Computed values

Crystal, Symmetry, System, Theory, Remark, Result
TiHf₂NbO₈, P2, [010] axis strained uniaxially by +1.5%, DFT (PBE), "doubtful: the average over energy may be far from the value at the Fermi level itself, and can even change the other way", "near-Fermi-level density of states (DOS, window half-width ≈ 0.4 eV) 0.316 states/eV per atom; spin polarisation of the electronic states near the Fermi level 59.12 %"
spinel Mg₂VO₄, -, without spin polarization, revPBE, "doubtful: the average over energy may be far from the value at the Fermi level itself, and can even change the other way", "near-Fermi-level density of states (DOS, window half-width ≈ 0.4 eV) 0.605 states/eV per atom"
ordered Nb₀.₅Ta₀.₅Si, Pmm2, at a pressure of 2.5 GPa, AM05, -, "near-Fermi-level density of states (DOS, window half-width ≈ 0.4 eV) 0.471 states/eV per atom"
TaMo2Cu2Al6, Cm, -, revTPSS, -, "near-Fermi-level density of states (DOS, window half-width ≈ 0.4 eV) 0.461 states/eV per atom"
Co₃NiSi₈, R-3m, -, DFT-LDA, -, "near-Fermi-level density of states (DOS, window half-width ≈ 0.4 eV) 0.259 states/eV per atom"
Pt₅Co₃Al₈, Pmmm, -, DFT (PBE), -, "near-Fermi-level density of states (DOS, window half-width ≈ 0.4 eV) 0.434 states/eV per atom; spin polarisation of the electronic states near the Fermi level -4.49 %; largest on-site spin moment 0.860 μ_B"
TaWS₄, Cm, -, r2SCAN meta-GGA, "doubtful: the average over energy may be far from the value at the Fermi level itself, and can even change the other way", "near-Fermi-level density of states (DOS, window half-width ≈ 0.4 eV) 0.284 states/eV per atom"
Cr₃SnO₈, C2/m, -, DFT-LDA, -, "near-Fermi-level density of states (DOS, window half-width ≈ 0.4 eV) 0.351 states/eV per atom; largest on-site spin moment 1.962 μ_B"
Fe₃TlTe₃, P6₃/m, -, PW91, -, "near-Fermi-level density of states (DOS, window half-width ≈ 0.4 eV) 0.655 states/eV per atom; spin polarisation of the electronic states near the Fermi level 39.89 %; largest on-site spin moment 2.126 μ_B"
TaWS₂Se₂, P3m1, under biaxial strain of +1% in the (0001) plane, DFT-LDA, -, "near-Fermi-level density of states (DOS, window half-width ≈ 0.4 eV) 0.348 states/eV per atom"
LaRh₃, R-3m, at a pressure of 12 GPa, WC, -, "near-Fermi-level density of states (DOS, window half-width ≈ 0.4 eV) 0.899 states/eV per atom"
LaIrSi-type BaPtAs, -, -, r2SCAN meta-GGA, -, "near-Fermi-level density of states (DOS, window half-width ≈ 0.4 eV) 0.410 states/eV per atom"